1. reaction HCl* → Cl* + H* on Al-terminated Al3Ti(110) precovered with 11.4 Cl per nm², A = 1.4 nm²: optB88-vdW//rev-vdW-DF2 (remark: the same calculation in rev-vdW-DF2 missed its lab check on clean surfaces' barriers; the surface itself rearranges; the layer rearranges into a lower form than its reference; an adsorbed state may be short-lived; the layer has a lower arrangement that the search missed; counts from the reactant's rearranged layer; the top may be too high, as its layer is in a higher form than the reactant's; may include a further rebuilding of the surface) activation energy from the adsorbed reactant 0.57 eV, reverse activation barrier from the separately adsorbed products 1.33 eV
2. rhombohedral perovskite AlLaO3, complex formed by a hydrogen interstitial and a hydrogen interstitial, charge 0, Ci symmetry, local vibrational mode: the 2nd highest of 5, a hindered rotation of H2, far from harmonic: r2SCAN mode frequency (harmonic) 1787 cm-1, harmonic frequency with both H atoms of the defect replaced by D 1264 cm-1
3. the reaction SiH2Cl2* → SiHCl2* + H* on Si-terminated TaSi2(10-12) precovered with 7.9 Br per nm², 1.53 nm² cell: RPBE//rev-vdW-DF2 (remark: the surface itself rearranges; an adsorbed state may be short-lived; it may split as it lands; the layer has a lower arrangement that the search missed; the layer rearranges into a higher form than its reference, and a lower one may exist; may include a further rebuilding of the surface; the barrier may be far too high, as the top wasn't joined to the reactant; no saddle, as the path falls straight to the products; the reactant is unbound in this method, so this means little) maximum energy along the proposed reaction path, relative to the adsorbed reactant 2.69 eV
4. amorphous In-Ga-Zn oxide (In:Ga:Zn = 4:1:1), In atom (bonded to 5 O; to 6 O without the defect; 3.47 Å from the defect) at interstitial H (charge -1; as H on metal; nearest metals Zn at 1.7 Å, In at 1.9 Å, In at 3.1 Å, Zn at 3.2 Å and In at 3.2 Å): r2SCAN (remark: not checked against measurements; a learned potential made the glass; usually not the lowest form at this charge; without the cell's charged background, about 0.2 eV higher per unit of positive charge; with the core hole its sign may differ) initial-state In 1s core-level shift (CLS) from the mean In binding energy in the defect-free film 0.32 eV, initial-state contribution to the In 1s binding energy shift, referenced to the same atom with no defect present 0.00 eV
5. bare Si(100), with buckled dimers (p(2×2)), C atom (in C2H6N; bonded to 3 H and N; one of 2 alike) of reacted Ta(NMe2)5 (split into C6H18N3Ta (on Si) and 2 × C2H6N (on Si)), coverage 0.85 per nm²: HSE06 ΔSCF on r2SCAN+rVV10 geometries (remark: not checked against measurements; other products may be lower) core-level C 1s binding-energy shift relative to C bonded to 3 H and N in gaseous Ta(NMe2)5 -0.28 eV
6. gaseous Fe(CO)3(PF3), name: tricarbonyl(trifluorophosphine)iron: ωB97M-V//ωB97X-D3(BJ) (remark: the singlet is spin-contaminated, so the true gap is probably about twice this; a ground state's spin is unsure) singlet–triplet splitting ΔEST (singlet minus triplet, no ZPE) 0.38 eV
7. amorphous indium zinc oxide with an atomic In:Zn ratio of 2:1, O atom (bonded to 4 In; 3.11 Å from the defect) at an O vacancy (charge +2; the missing O was bonded to 3 In; nearest metals In at 2.3 Å, In at 2.7 Å, In at 2.8 Å, Zn at 2.9 Å and Zn at 3.0 Å): HSE06 on r2SCAN geometries (remark: such values missed their lab check; a learned potential made the glass; includes a lasting rearrangement of the glass) oxygen-17 quadrupolar coupling C_Q -2.80 MHz
8. α-cristobalite SiO2(101) with 4.9 single silanols per nm², band of the Hf-O stretch of OH bonded to Hf (the higher in wavenumber of 2 such; one mode per cell) at the reacting site after the step Hf-O-H* + SiCl4 → Hf-O-SiCl3* + HCl (earlier: HfCl4 binds at O-H and loses Cl as HCl, then H2O replaces the grafted group's Cl with OH, releasing HCl (three times)), 1.6 nm² cell: r2SCAN+rVV10 (remark: the product may have lower forms) contrib. of named motion to band 67 %
9. zinc-blende SiGe, cobalt-on-silicon substitution, an ordered alloy, charge -2, spin 3/2, about Td symmetry, nucleus: Ge with 1 Co at 2.36 Å and 3 Si at 2.39 Å, 2.36 Å from the atom with the most spin, mean of 4 alike: DD-PBE0 on HSE06 geometries net unpaired spin inside the atomic Voronoi polyhedron 0.070 electrons
10. monoclinic HfO2(010) between TiN(001) electrodes with 3.7 more O per nm², N atom (bonded to 5 Ti at 2.05 to 2.10 Å; 2.2 Å from the defect's centre; 4.2 Å into the electrode from the electrode's outer plane) at a Ti vacancy (4.2 Å into the electrode from the electrode's outer plane) in a stack: r2SCAN ΔSCF (remark: atoms' shifts narrowly missed their lab check; one small model of the interface) N 1s core-electron binding energy (CEBE) from the Fermi level, with one-line calibration to experiment 396.56 eV, ΔBE of N 1s (reference: mean line inside the electrode, defect absent) -0.60 eV
11. fluorinated m-ZrO2(-111) with 18.0 F/nm², reaction Zr* + 4 F* + NH3(g) → Zr vacancy + ZrF3(NH2)(g) + HF(g) at a top Zr atom (originally bonded to 6 F; already out on the surface, 6.4 Å from its lattice site), reconstructed surface, 1.33 nm² cell: RPBE//r2SCAN+rVV10 (remark: r2SCAN+rVV10 missed its lab check on which materials etch; the surface has many rebuilt forms, and lower ones may exist; the surface is metastable, as it has a lower form) ΔE_rxn per atom removed (overall reaction) 2.16 eV
12. reaction RhCp(CO)2* + O* → RhCp(CO)* + CO2* on Rh(100): RPBE//rev-vdW-DF2 (remark: an adsorbate's ring lies on the surface, and has nearly left its metal; only an estimate, as no saddle converged) energy barrier measured from the isolated adsorbed reactants 1.08 eV
13. Ge(100) slab with I surface coverage of 4.7 atoms per square nanometre, built from the bare p(2×2) surface with buckled dimers, removal of one surface atom as GeI4(g), cell area 1.28 nm²: RPBE//r2SCAN+rVV10 (remark: not checked against measurements; an upper bound) E_rem, lowest value among the sites found, any ligands sourced from the surface 3.04 eV
14. clean W(110) surface, band of the in-plane vibration of H bonded to three W (mixed with the up-and-down vibration of H bonded to three W; the higher in wavenumber of 2 such; one mode per cell) at the reacting site before the step Cl* + H* → HCl (earlier: HCl dissociates at a bond to H), simulation cell of 1.1 nm²: rev-vdW-DF2 (remark: not checked against measurements) infrared band strength per cell for out-of-plane polarisation 0.2 km/mol
15. amorphous InGaZnO_x (In/Ga/Zn molar ratio 1/1/2), O atom (bonded to 1 In, 1 Ga and 2 Zn; 3.40 Å from the defect) at interstitial H (charge -1; as a hydroxyl; nearest metals Zn at 2.5 Å, Zn at 2.6 Å, Ga at 2.7 Å, In at 2.9 Å and Zn at 3.0 Å): r2SCAN (remark: such values missed their lab check; a learned potential made the glass; metals trap two of the electrons, and in HSE06 such forms are almost never as stable as charge +1; includes a lasting rearrangement of the glass) oxygen-17 quadrupolar coupling C_Q 1.93 MHz, quadrupolar asymmetry parameter ηQ 0.06
16. bare Ru(0001), C atom (in C14H18Ru; bonded to H and 2 C, and to Ru of the surface; C-C 1.44 Å, C-surface Ru 2.26 Å; one of 2 alike) of reacted Ru(EtCp)2 (rearranged), coverage 0.99 per nm²: r2SCAN ΔSCF on r2SCAN+rVV10 geometries (remark: not checked against measurements; other products may be lower) core-level C 1s binding-energy shift (relative to C bonded to H, 2 C and Ru in gaseous Ru(EtCp)2, a mean over 8 such atoms, after adding the adsorbate-free surface's work function) -0.63 eV, initial-state part of the C 1s shift (relative to C bonded to H, 2 C and Ru in gaseous Ru(EtCp)2, a mean over 8 such atoms, after adding the adsorbate-free surface's work function) 1.71 eV, final-state (screening) part of the C 1s shift (relative to C bonded to H, 2 C and Ru in gaseous Ru(EtCp)2, a mean over 8 such atoms, after adding the adsorbate-free surface's work function) -2.34 eV
17. amorphous indium gallium oxide with an atomic In:Ga ratio of 1:1, Ga atom (with a share of the trapped electrons; neighbours O at 1.84, 1.92 and 1.96 Å; nearest metal In at 2.62 Å; 1.5 Å from the defect) at an O vacancy holding one H (charge -1; as H on metal; the missing O was bonded to 2 In and 1 Ga; nearest metals Ga at 1.5 Å, In at 1.8 Å, In at 2.3 Å, Ga at 3.0 Å and Ga at 3.3 Å): LAK on r2SCAN geometries (remark: such values missed their lab check; a learned potential made the glass; it may ionize in a larger cell; metals trap two of the electrons, and in HSE06 such forms are almost never as stable as charge +1) ⁷¹Ga quadrupolar coupling constant C_Q -20.9 MHz, quadrupolar asymmetry parameter ηQ 0.20
18. CH3CH2O on Ir(111) precovered with C5HF6O2 (hfac) at 1.9 per nm², 1.61 nm² cell, hfac: hexafluoroacetylacetonate: RPBE//rev-vdW-DF2 (remark: the same calculation in rev-vdW-DF2 missed its lab check on clean surfaces; the clean surface's cell may differ in width) ΔΔE_ads vs. clean surface (positive = weaker binding) 0.36 eV
19. monoclinic HfO2(010) sandwiched between Pt(111) electrodes, Pt atom (bonded to 9 Pt at 2.69 to 2.84 Å; 2.7 Å from the defect's centre; in the electrode's outer plane) at F on O's site (2.4 Å into the monoclinic HfO2(010) from the electrode's outer plane) in a stack: LAK ΔSCF on r2SCAN geometries (remark: atoms' shifts narrowly missed their lab check; one small model of the interface) ΔBE of Pt 4f (reference: mean line inside the electrode, defect absent) -0.13 eV
20. polar Pca2₁ phase of HfO2 with 6.25 cat.% Sn, (111)-oriented film at 0% epitaxial strain, biaxial, one Hf30Sn2O64 special quasirandom structure, uniform switching through the t-phase: r2SCAN (remark: not checked against measurements) ferroelectric switching barrier 79.0 meV per formula unit, energy of the polarization-reversed state with respect to the starting state, for a fixed dopant arrangement 0.7 meV per formula unit, Psp (half the switching charge along c) 50.2 μC/cm2
21. aqueous conversion of [CuF(H2O)5]²⁺ (octahedral, triplet) to [CuF(H2O)5]²⁺ (octahedral, singlet): r2SCAN-D4/SMD//B3LYP-D4 with no outer waters (remark: not checked against measurements) ΔG° at 25 °C 74.4 kJ mol⁻¹
22. wurtzite AlN (P63mc), Si on Al's site, charge -1, Cs symmetry, atom: the defect's Si, with 3 N and 2 Al as neighbours: HSE06 at r2SCAN's lattice ωE (stiffest axis, all other atoms clamped) 543 cm-1
23. Si2N2O (Cmc21), Al on Si's site next to B on Si's site, in its lowest form at each charge: HSE06 (remark: the supercell may bias an open shell's anisotropy; not checked against measurements) biaxial strain coefficient of the formation energy, (001) plane, tensile strain positive, charge state q = 0 58 meV/%, dE_f/dε (uniaxial stress ∥ [100], tensile ε > 0, q = 0) 18 meV/%
24. substitutional gallium (Ga_Si) near the interface in an amorphous SiO2-on-InGaZnO4 stack, both layers amorphous, site in the amorphous SiO2 film, 1.3 Å off interface 1, CN = 4 (O): HSE06 (remark: one site in one model; involves a charge at which the stack's own anions bond to each other; this method missed its lab check) Et − Ev (+1/-1), a-InGaZnO4 0.85 eV, EC − Et (+1/-1, a-InGaZnO4) 1.77 eV, Et − Ev (+1/-1), a-SiO2 1.31 eV, EC − Et (+1/-1, a-SiO2) 6.16 eV